1. Nb5Si3 (I4/mcm), r2SCAN structure: r2SCAN + spin-orbit coupling + Boltzmann transport with a constant relaxation time (remark: the same calculation in r2SCAN missed its lab check on Hall coefficients for a constant mean free path) ordinary low-field Hall coefficient R_H for B ∥ a at 295 K (negative for electrons) -5.35 ×10⁻¹⁰ m³/C, low-field ordinary R_H (295 K, H ∥ c) -8.34 ×10⁻¹⁰ m³/C, orientationally averaged weak-field ordinary Hall coefficient at 295 K -6.35 ×10⁻¹⁰ m³/C
2. In2AuCa (Cmcm), r2SCAN structure, axes a < c < b: r2SCAN + Boltzmann transport with a constant relaxation time (remark: this method missed its lab check on Hall coefficients for a constant mean free path) ordinary low-field Hall coefficient R_H for B ∥ a at 295 K (negative for electrons) 0.027 ×10⁻¹⁰ m³/C, low-field Hall coefficient R_0 for H ∥ b at T = 295 K 4.85 ×10⁻¹⁰ m³/C, low-field ordinary R_H (295 K, H ∥ c) 4.54 ×10⁻¹⁰ m³/C, orientationally averaged weak-field ordinary Hall coefficient at 295 K 3.14 ×10⁻¹⁰ m³/C
3. Ga8CoY2 (P4/mmm), r2SCAN structure: r2SCAN + spin-orbit coupling + Boltzmann transport with a constant mean free path (remark: the same calculation in r2SCAN missed its lab check; so anisotropic that a polycrystal's value can lie far from the mean) ordinary low-field Hall coefficient R_H for B ∥ a at 295 K (negative for electrons) -2.72 ×10⁻¹⁰ m³/C, low-field ordinary R_H (295 K, H ∥ c) -3.46 ×10⁻¹⁰ m³/C, orientationally averaged weak-field ordinary Hall coefficient at 295 K -2.97 ×10⁻¹⁰ m³/C
4. Sn4Hf5 (P63/mcm), r2SCAN structure: r2SCAN + spin-orbit coupling + Boltzmann transport with a constant mean free path (remark: the same calculation in r2SCAN missed its lab check; so anisotropic that a polycrystal's value can lie far from the mean) ordinary low-field Hall coefficient R_H for B ∥ a at 295 K (negative for electrons) 2.06 ×10⁻¹⁰ m³/C, low-field ordinary R_H (295 K, H ∥ c) 4.51 ×10⁻¹⁰ m³/C, orientationally averaged weak-field ordinary Hall coefficient at 295 K 2.88 ×10⁻¹⁰ m³/C
5. Os8Y3B6 (Fmmm), r2SCAN structure, axes a < b < c: r2SCAN + spin-orbit coupling + Boltzmann transport with a constant relaxation time (remark: the same calculation in r2SCAN missed its lab check on Hall coefficients for a constant mean free path) ordinary low-field Hall coefficient R_H for B ∥ a at 295 K (negative for electrons) 5.71 ×10⁻¹⁰ m³/C, low-field Hall coefficient R_0 for H ∥ b at T = 295 K 7.65 ×10⁻¹⁰ m³/C, low-field ordinary R_H (295 K, H ∥ c) -3.44 ×10⁻¹⁰ m³/C, orientationally averaged weak-field ordinary Hall coefficient at 295 K 3.31 ×10⁻¹⁰ m³/C
6. hexagonal VB2: PBEsol + Boltzmann transport with electron-phonon scattering (remark: the same calculation in r2SCAN missed its lab check on Hall coefficients for a constant mean free path) ordinary low-field Hall coefficient R_H for B ∥ a at 295 K (negative for electrons) -0.273 ×10⁻¹⁰ m³/C, low-field ordinary R_H (295 K, H ∥ c) -0.524 ×10⁻¹⁰ m³/C, orientationally averaged weak-field ordinary Hall coefficient at 295 K -0.356 ×10⁻¹⁰ m³/C, lattice-scattering-limited Hall mobility at 295 K based on averages over directions 4.9 cm²/Vs
7. Tl3Ca (Pm-3m): RPBE + Boltzmann transport with electron-phonon scattering (remark: the same calculation in r2SCAN missed its lab check on Hall coefficients for a constant mean free path) low-field Hall coefficient R_0 at T = 295 K -1.08 ×10⁻¹⁰ m³/C, 295 K carrier Hall mobility (phonon scattering only) 4.9 cm²/Vs
8. Ir2BaB2 (I4/mmm), r2SCAN structure: r2SCAN + Boltzmann transport with a constant mean free path (remark: this method missed its lab check; the bands' parts of the mean Hall coefficient nearly cancel, so unequal scattering could change even its sign) ordinary low-field Hall coefficient R_H for B ∥ a at 295 K (negative for electrons) -9.06 ×10⁻¹⁰ m³/C, low-field ordinary R_H (295 K, H ∥ c) 13.3 ×10⁻¹⁰ m³/C, orientationally averaged weak-field ordinary Hall coefficient at 295 K -1.62 ×10⁻¹⁰ m³/C
9. V2Nb4Si5 (Ibam), r2SCAN structure, axes c < a < b: LAK + Boltzmann transport with a constant relaxation time (remark: the same calculation in r2SCAN missed its lab check on Hall coefficients for a constant mean free path; a component's sign depends on the scattering that is assumed) ordinary low-field Hall coefficient R_H for B ∥ a at 295 K (negative for electrons) -4.97 ×10⁻¹⁰ m³/C, low-field Hall coefficient R_0 for H ∥ b at T = 295 K -3.85 ×10⁻¹⁰ m³/C, low-field ordinary R_H (295 K, H ∥ c) -0.695 ×10⁻¹⁰ m³/C, orientationally averaged weak-field ordinary Hall coefficient at 295 K -3.17 ×10⁻¹⁰ m³/C
10. Cu3Au-type Ir3Ta, r2SCAN structure: r2SCAN + Boltzmann transport with a constant mean free path (remark: this method missed its lab check; the bands' parts of the mean Hall coefficient nearly cancel, so unequal scattering could change even its sign) low-field Hall coefficient R_0 at T = 295 K 0.339 ×10⁻¹⁰ m³/C
11. YCI (C2/m), r2SCAN structure, axes b < a < c: PBEsol + Boltzmann transport with a constant relaxation time (remark: the same calculation in r2SCAN missed its lab check on Hall coefficients for a constant mean free path; without dispersion, so weakly bound layers or chains may lie too far apart; so anisotropic that a polycrystal's value can lie far from the mean; numerically unsure, as it hardly conducts in one direction) orientationally averaged weak-field ordinary Hall coefficient at 295 K 15.4 ×10⁻¹⁰ m³/C
12. WAs2 (C2/m), r2SCAN structure, axes b < c < a: LAK + Boltzmann transport with a constant mean free path (remark: the same calculation in r2SCAN missed its lab check; a component's sign depends on the scattering that is assumed; so anisotropic that a polycrystal's value can lie far from the mean) orientationally averaged weak-field ordinary Hall coefficient at 295 K -1.29 ×10⁻¹⁰ m³/C
13. La4C5Cl2 (C2/m), r2SCAN structure, axes b < c < a: PBEsol + Boltzmann transport with a constant mean free path (remark: the same calculation in r2SCAN missed its lab check) orientationally averaged weak-field ordinary Hall coefficient at 295 K -4.52 ×10⁻¹⁰ m³/C
14. PdNa2H2 (I4/mmm), r2SCAN structure: r2SCAN + spin-orbit coupling + Boltzmann transport with a constant mean free path (remark: the same calculation in r2SCAN missed its lab check; so anisotropic that a polycrystal's value can lie far from the mean) ordinary low-field Hall coefficient R_H for B ∥ a at 295 K (negative for electrons) -116 ×10⁻¹⁰ m³/C, low-field ordinary R_H (295 K, H ∥ c) -18.1 ×10⁻¹⁰ m³/C, orientationally averaged weak-field ordinary Hall coefficient at 295 K -83.1 ×10⁻¹⁰ m³/C
15. Bi2Pd2Sr (P4/nmm), r2SCAN structure: r2SCAN + Boltzmann transport with a constant relaxation time (remark: this method missed its lab check on Hall coefficients for a constant mean free path; without dispersion, so weakly bound layers or chains may lie too far apart; a component's sign depends on the scattering that is assumed; so anisotropic that a polycrystal's value can lie far from the mean) ordinary low-field Hall coefficient R_H for B ∥ a at 295 K (negative for electrons) 5.59 ×10⁻¹⁰ m³/C, low-field ordinary R_H (295 K, H ∥ c) -1.03 ×10⁻¹⁰ m³/C, orientationally averaged weak-field ordinary Hall coefficient at 295 K 3.39 ×10⁻¹⁰ m³/C
16. Zn2BaSi2 (I4/mmm), r2SCAN structure: r2SCAN + Boltzmann transport with a constant mean free path (remark: this method missed its lab check; a component's sign depends on the scattering that is assumed) ordinary low-field Hall coefficient R_H for B ∥ a at 295 K (negative for electrons) 8.32 ×10⁻¹⁰ m³/C, low-field ordinary R_H (295 K, H ∥ c) 2.36 ×10⁻¹⁰ m³/C, orientationally averaged weak-field ordinary Hall coefficient at 295 K 6.33 ×10⁻¹⁰ m³/C
17. Cu3SbS4 (Pmn21), r2SCAN structure, axes c < b < a: r2SCAN + Boltzmann transport with a constant mean free path (remark: this method missed its lab check; its Fermi surface is small, so slight doping could change this greatly; it has a gap, or nearly one, in some functional, so may be no metal) ordinary low-field Hall coefficient R_H for B ∥ a at 295 K (negative for electrons) -791 ×10⁻¹⁰ m³/C, low-field Hall coefficient R_0 for H ∥ b at T = 295 K -753 ×10⁻¹⁰ m³/C, low-field ordinary R_H (295 K, H ∥ c) -1500 ×10⁻¹⁰ m³/C, orientationally averaged weak-field ordinary Hall coefficient at 295 K -1010 ×10⁻¹⁰ m³/C
18. CdPt2Ca2 (Immm), r2SCAN structure, axes a < b < c: LAK + Boltzmann transport with a constant mean free path (remark: the same calculation in r2SCAN missed its lab check) ordinary low-field Hall coefficient R_H for B ∥ a at 295 K (negative for electrons) -0.862 ×10⁻¹⁰ m³/C, low-field Hall coefficient R_0 for H ∥ b at T = 295 K -2.23 ×10⁻¹⁰ m³/C, low-field ordinary R_H (295 K, H ∥ c) -1.29 ×10⁻¹⁰ m³/C, orientationally averaged weak-field ordinary Hall coefficient at 295 K -1.46 ×10⁻¹⁰ m³/C
19. Sn5Rh3Y2 (Cmc21), r2SCAN structure, axes a < c < b: LAK + Boltzmann transport with a constant relaxation time (remark: the same calculation in r2SCAN missed its lab check on Hall coefficients for a constant mean free path; so anisotropic that a polycrystal's value can lie far from the mean) ordinary low-field Hall coefficient R_H for B ∥ a at 295 K (negative for electrons) 5.74 ×10⁻¹⁰ m³/C, low-field Hall coefficient R_0 for H ∥ b at T = 295 K 3.24 ×10⁻¹⁰ m³/C, low-field ordinary R_H (295 K, H ∥ c) 6.67 ×10⁻¹⁰ m³/C, orientationally averaged weak-field ordinary Hall coefficient at 295 K 5.22 ×10⁻¹⁰ m³/C
20. CaNi12B6 (R-3m), r2SCAN structure: LAK + Boltzmann transport with a constant mean free path (remark: the same calculation in r2SCAN missed its lab check) ordinary low-field Hall coefficient R_H for B ∥ a at 295 K (negative for electrons) -1.02 ×10⁻¹⁰ m³/C, low-field ordinary R_H (295 K, H ∥ c) 0.380 ×10⁻¹⁰ m³/C, orientationally averaged weak-field ordinary Hall coefficient at 295 K -0.552 ×10⁻¹⁰ m³/C
21. NiZr4P (P4/mcc), r2SCAN structure: r2SCAN + spin-orbit coupling + Boltzmann transport with a constant mean free path (remark: the same calculation in r2SCAN missed its lab check) ordinary low-field Hall coefficient R_H for B ∥ a at 295 K (negative for electrons) 4.50 ×10⁻¹⁰ m³/C, low-field ordinary R_H (295 K, H ∥ c) -4.68 ×10⁻¹⁰ m³/C, orientationally averaged weak-field ordinary Hall coefficient at 295 K 1.44 ×10⁻¹⁰ m³/C
22. RhTe2 (Pa-3), r2SCAN structure: HSE06 + Boltzmann transport with a constant mean free path (remark: the same calculation in r2SCAN missed its lab check) low-field Hall coefficient R_0 at T = 295 K -1.74 ×10⁻¹⁰ m³/C
23. PbMg2 (Pnma), r2SCAN structure, axes b < a < c: HSE06 + Boltzmann transport with a constant mean free path (remark: the same calculation in r2SCAN missed its lab check; a component's sign depends on the scattering that is assumed) ordinary low-field Hall coefficient R_H for B ∥ a at 295 K (negative for electrons) 0.499 ×10⁻¹⁰ m³/C, low-field Hall coefficient R_0 for H ∥ b at T = 295 K -12.6 ×10⁻¹⁰ m³/C, low-field ordinary R_H (295 K, H ∥ c) -1.32 ×10⁻¹⁰ m³/C, orientationally averaged weak-field ordinary Hall coefficient at 295 K -4.48 ×10⁻¹⁰ m³/C
24. IrMg3 (P63cm), r2SCAN structure: r2SCAN + Boltzmann transport with a constant mean free path (remark: this method missed its lab check; the mean Hall coefficient's sign depends on the scattering that is assumed; the bands' parts of the mean Hall coefficient nearly cancel, so unequal scattering could change even its sign) ordinary low-field Hall coefficient R_H for B ∥ a at 295 K (negative for electrons) -0.106 ×10⁻¹⁰ m³/C, low-field ordinary R_H (295 K, H ∥ c) -0.055 ×10⁻¹⁰ m³/C, orientationally averaged weak-field ordinary Hall coefficient at 295 K -0.089 ×10⁻¹⁰ m³/C
25. Ti2ZrH4 (Fd-3m), r2SCAN structure: r2SCAN + Boltzmann transport with a constant relaxation time (remark: this method missed its lab check on Hall coefficients for a constant mean free path; its Fermi surface is small, so slight doping could change this greatly) low-field Hall coefficient R_0 at T = 295 K 21.3 ×10⁻¹⁰ m³/C
26. B2 RhGa (Pm-3m), r2SCAN structure: LAK + Boltzmann transport with a constant mean free path (remark: the same calculation in r2SCAN missed its lab check; the mean Hall coefficient's sign depends on the scattering that is assumed) low-field Hall coefficient R_0 at T = 295 K -2.25 ×10⁻¹⁰ m³/C
27. PbCuY (P63mc), r2SCAN structure: r2SCAN + Boltzmann transport with a constant mean free path (remark: this method missed its lab check; the mean Hall coefficient's sign depends on the scattering that is assumed; so anisotropic that a polycrystal's value can lie far from the mean) ordinary low-field Hall coefficient R_H for B ∥ a at 295 K (negative for electrons) -32.8 ×10⁻¹⁰ m³/C, low-field ordinary R_H (295 K, H ∥ c) 6.60 ×10⁻¹⁰ m³/C, orientationally averaged weak-field ordinary Hall coefficient at 295 K -19.6 ×10⁻¹⁰ m³/C
28. Y6Pt13Al4 (Im-3m), r2SCAN structure: HSE06 + Boltzmann transport with a constant relaxation time (remark: the same calculation in r2SCAN missed its lab check on Hall coefficients for a constant mean free path) low-field Hall coefficient R_0 at T = 295 K -2.57 ×10⁻¹⁰ m³/C
29. LuCuSi (P63/mmc), r2SCAN structure: r2SCAN + Boltzmann transport with a constant relaxation time (remark: this method missed its lab check on Hall coefficients for a constant mean free path; the mean Hall coefficient's sign depends on the scattering that is assumed) ordinary low-field Hall coefficient R_H for B ∥ a at 295 K (negative for electrons) 11.3 ×10⁻¹⁰ m³/C, low-field ordinary R_H (295 K, H ∥ c) 10.9 ×10⁻¹⁰ m³/C, orientationally averaged weak-field ordinary Hall coefficient at 295 K 11.1 ×10⁻¹⁰ m³/C
30. Mo2As3 (C2/m), r2SCAN structure, axes b < c < a: r2SCAN + spin-orbit coupling + Boltzmann transport with a constant relaxation time (remark: the same calculation in r2SCAN missed its lab check on Hall coefficients for a constant mean free path; a component's sign depends on the scattering that is assumed; so anisotropic that a polycrystal's value can lie far from the mean) orientationally averaged weak-field ordinary Hall coefficient at 295 K 7.27 ×10⁻¹⁰ m³/C
31. La4MgIr (F-43m), r2SCAN structure: r2SCAN + Boltzmann transport with a constant relaxation time (remark: this method missed its lab check on Hall coefficients for a constant mean free path) low-field Hall coefficient R_0 at T = 295 K -16.7 ×10⁻¹⁰ m³/C
32. PtYSi (Pnma), r2SCAN structure, axes b < a < c: PBEsol + Boltzmann transport with a constant relaxation time (remark: the same calculation in r2SCAN missed its lab check on Hall coefficients for a constant mean free path; a component's sign depends on the scattering that is assumed; so anisotropic that a polycrystal's value can lie far from the mean) ordinary low-field Hall coefficient R_H for B ∥ a at 295 K (negative for electrons) 6.75 ×10⁻¹⁰ m³/C, low-field Hall coefficient R_0 for H ∥ b at T = 295 K 0.693 ×10⁻¹⁰ m³/C, low-field ordinary R_H (295 K, H ∥ c) 3.99 ×10⁻¹⁰ m³/C, orientationally averaged weak-field ordinary Hall coefficient at 295 K 3.81 ×10⁻¹⁰ m³/C